Simulation summary

r2SCAN+D3(BJ) predicts that NbW2S5Te (Cm) (-1.5% biaxial strain in the (010) plane) has a longest center-to-vertex distance in the W coordination polyhedron of 2.705 Å and a perpendicular strain ε⊥ along the (010) normal of 0.462 %.
DFT (r2SCAN) predicts that Ta3W13 (Amm2) has a longest center-to-vertex distance in the W coordination polyhedron of 2.788 Å.
DFT (r2SCAN) predicts that W3TaB4 (Amm2) (+1% biaxial strain in the (100) plane) has a longest center-to-vertex distance in the W coordination polyhedron of 2.549 Å and a perpendicular strain ε⊥ along the (100) normal of -0.728 %.
DFT (r2SCAN) predicts that Ta2W3N5 (Amm2) (at 5 GPa) has a longest center-to-vertex distance in the W coordination polyhedron of 2.210 Å and a volumetric strain of -1.272 %.
DFT (r2SCAN) predicts that Ta7W (Cmmm) (-2% uniaxial strain along [100]) has a longest center-to-vertex distance in the W coordination polyhedron of 2.803 Å and an average strain perpendicular to the loading direction of 0.751 %.
DFT (r2SCAN) predicts that W4BC (P2/c) (+1.5% biaxial strain in the (100) plane) has a longest center-to-vertex distance in the W coordination polyhedron of 2.182 Å and a perpendicular strain ε⊥ along the (100) normal of -1.247 %.
DFT (r2SCAN) gives Ta6NbWC4N4 (Fmm2) a longest center-to-vertex distance in the W coordination polyhedron of 2.233 Å.
DFT (r2SCAN) predicts that NbW5Mo (Fmm2) (+0.75% biaxial strain in the (001) plane) has a longest center-to-vertex distance in the W coordination polyhedron of 3.240 Å and a perpendicular strain ε⊥ along the (001) normal of -0.631 %.
DFT (r2SCAN) predicts that WMo6 (C2/m) (-0.8% biaxial strain in the (001) plane) has a longest center-to-vertex distance in the W coordination polyhedron of 2.758 Å and a perpendicular strain ε⊥ along the (001) normal of 0.800 %.
DFT (r2SCAN) gives Nb2WMo4 (Fmm2) (+3.6% uniaxial strain along [010]) a longest center-to-vertex distance in the W coordination polyhedron of 3.268 Å and an average strain perpendicular to the loading direction of -1.142 %.
r2SCAN+D3(BJ) gives Ta2WVS8 (Imm2) (at 1 GPa) a longest center-to-vertex distance in the W coordination polyhedron of 2.409 Å and a volumetric strain of -2.008 %.
DFT (r2SCAN) predicts that Nb11W (Immm) (+0.75% uniaxial strain along [010]) has a longest center-to-vertex distance in the W coordination polyhedron of 2.817 Å and an average strain perpendicular to the loading direction of -0.334 %.
DFT (r2SCAN) gives WAlO4 (Cmmm) (+0.75% biaxial strain in the (001) plane) a longest center-to-vertex distance in the W coordination polyhedron of 2.007 Å and a perpendicular strain ε⊥ along the (001) normal of -0.473 %.
DFT (r2SCAN) gives W3CrB4 (Imm2) a longest center-to-vertex distance in the W coordination polyhedron of 2.526 Å.
DFT-PBEsol gives monoclinic tungsten trioxide (P21/c) (+1% biaxial strain in the (010) plane) a longest center-to-vertex distance in the W coordination polyhedron of 2.106 Å and a perpendicular strain ε⊥ along the (010) normal of -0.263 %.